[transition-state theory on HSE06-D3(BJ)//r2SCAN+rVV10] Ge(111):F with one F per top Ge, etch step Br2(g) → Br (on a further Ge) + Br (on the site's own Ge), with the surface's Ge-Ge and Ge-Ge (the named bond) parted (the first reaction of Br2 near the Ge-Ge back bond of (*Ge)2GeF2; once the site has reacted with 1 F2), 1.25 nm² cell (remark: r2SCAN+rVV10 missed its lab check on barriers; an adsorbed atom starts beneath the surface; another bond may react more easily): log10 of the rate per empty site in s⁻¹ for gas-phase reactant at 1 Torr crossing the barrier at 25 °C = -14.0, log10 of the rate per empty site in s⁻¹ for gas-phase reactant at 1 Torr crossing the barrier at 250 °C = -7.1, log10 of the rate per empty site in s⁻¹ for gas-phase reactant at 1 Torr crossing the barrier at 600 °C = -3.2, log10 of the rate constant (s⁻¹) from the adsorbed state at 25 °C = -7.7, log10 of the rate constant (s⁻¹) from the adsorbed state at 250 °C = 0.9, log10 of the rate constant (s⁻¹) from the adsorbed state at 600 °C = 5.5
[harmonic transition-state theory on r2SCAN+rVV10//rev-vdW-DF2] AlH(CH₃)₂Cl* + RuCl₃* -> Al(CH₃)₂Cl* + RuHCl₃* on Al/Ru-terminated RuAl (110) (remark: the same calculation in rev-vdW-DF2 missed its lab check on barriers; an earlier saddle may be higher; the slab's lower magnetic state isn't used): common logarithm of the rate constant of the forward reaction in s⁻¹ per site, at 200 °C and unit coverages = 12.9, common logarithm of the rate constant of the forward reaction in s⁻¹ per site, at 300 °C and unit coverages = 12.6, common logarithm of the rate constant of the forward reaction in s⁻¹ per site, at 400 °C and unit coverages = 12.4, log₁₀(k_−1/s⁻¹), reverse step, per site with θ = 1 for each reacting adsorbate, T = 300 °C = 7.8
[rev-vdW-DF2//r2SCAN+rVV10] pristine TiN(100) surface, reaction Zr(NEtMe)4 → Zr(NEtMe)3* + NEtMe* (dissociative adsorption), 1.16 nm² cell (remark: r2SCAN+rVV10 missed its lab check on barriers; a higher saddle may lie on the way; crowded by its periodic images; the saddle covers only a later part of the step): ΔE‡ (from the adsorbed state) = 1.04 eV, transition-state energy relative to the separated reactants = -1.45 eV, energetic span δE, max(Ej − Ei) with state j after state i = 1.04 eV
[RPBE] Ag, vacancy-mediated Zn diffusion on the Ag sublattice, path: the lowest for long-range travel (remark: a rival form or path lies close; the same calculation in PBEsol missed its lab check): lowest eigenvalue of the saddle-point elastic dipole tensor relative to the orientation-averaged ground state (positive for lattice expansion) = -0.1 eV, middle principal value of the elastic dipole difference between the transition state and the orientational average of the ground state, positive for expansion = 0.4 eV, maximum eigenvalue of the elastic dipole difference P_saddle − ⟨Pgs⟩, with ⟨ ⟩ the average over orientations (positive = expansive) = 4.0 eV